Simulation summary

Q: What does DFT-LDA give for Al2 F1 H5 [C2] (remark: doubtful: it includes the strain energy of another functional's geometry)?
A: The ΔE_mix vs. R-3c AlH3 and R-3c AlF3 is 27.62 meV per atom.